- amorphous InGaZn<sub>4</sub>O<sub>7</sub> capped with amorphous Al<sub>2</sub>O<sub>3</sub>, added O atom (bonded to 3 In at 2.06 to 2.13 Å; 2.2 Å into the amorphous InGaZn4O7 from the interface) at interstitial O (charge -2; 2.2 Å into the amorphous InGaZn4O7 from the interface) in a stack: HSE (remark: one small model of the interface; includes a wider rearrangement of the stack) ground-state intrinsic atomic orbital (IAO) charge on the oxygen atom -0.87 e
- SiO2 on 4H-SiC(11-20), O atom (bonded to 3 Si at 1.81 to 1.84 Å; 0.4 Å from the defect's centre; 2.6 Å into the 4H-SiC from the interface) at a C vacancy (charge 0; 2.2 Å into the 4H-SiC from the interface) in a stack: HSE (remark: one small model of the interface; atoms move off their sites) ground-state intrinsic atomic orbital (IAO) charge on the oxygen atom -0.78 e
- (001)-oriented monoclinic HfO<sub>2</sub> on amorphous SiO<sub>2</sub>, O atom (bonded to 2 Si at 1.62 to 1.63 Å with an angle of 146°; 4.3 Å from the defect's centre; 3.6 Å into the amorphous SiO2 from the interface) at an O vacancy (charge +2; 6.2 Å into the amorphous SiO2 from the interface) in a stack: HSE (remark: one small model of the interface; includes a wider rearrangement of the stack; atoms move off their sites) ground-state intrinsic atomic orbital (IAO) charge on the oxygen atom -0.92 e
- amorphous InGaZnO<sub>4</sub> capped with amorphous SiO<sub>2</sub>, added O atom (bonded to 1 O at 1.30 Å and 2 In at 2.43 to 2.49 Å; 2.7 Å into the amorphous InGaZnO4 from the interface) at interstitial O (charge +1; spin moment 1 μB; 2.7 Å into the amorphous InGaZnO4 from the interface) in a stack: HSE (remark: one small model of the interface; includes a wider rearrangement of the stack) ground-state intrinsic atomic orbital (IAO) charge on the oxygen atom -0.19 e
- SiO2 on Si(110), O atom (bonded to 3 Si at 1.76 to 1.81 Å; 2.4 Å from the defect's centre; 0.3 Å into the Si from the interface) at interstitial H (charge +1; 0.1 Å into the amorphous SiO2 from the interface) in a stack: HSE (remark: one small model of the interface; atoms move off their sites) ground-state intrinsic atomic orbital (IAO) charge on the oxygen atom -0.81 e
- orthorhombic Hf0.5Zr0.5O2(100) on amorphous SiO2, O atom (bonded to 2 Hf at 2.07 to 2.39 Å and 2 Zr at 2.21 to 2.26 Å; 2.3 Å from the defect's centre; 5.4 Å into the orthorhombic Hf0.5Zr0.5O2 from the interface) at an O vacancy (charge +2; 4.5 Å into the orthorhombic Hf0.5Zr0.5O2 from the interface) in a stack: HSE (remark: one small model of the interface; the alloy is an ordered stand-in) ground-state intrinsic atomic orbital (IAO) charge on the oxygen atom -0.82 e
- Al2O3 on 4H-SiC(0001), O atom (bonded to 1 Si at 1.67 Å and 1 Al at 1.77 Å with an angle of 127°; 2.3 Å from the defect's centre; 0.9 Å into the amorphous Al2O3 from the interface at the Si face (0001) of 4H-SiC) at an O vacancy (charge +2; 2.9 Å into the amorphous Al2O3 from the interface at the Si face (0001) of 4H-SiC) in a stack: HSE (remark: one small model of the interface; includes a wider rearrangement of the stack; atoms move off their sites) ground-state intrinsic atomic orbital (IAO) charge on the oxygen atom -0.88 e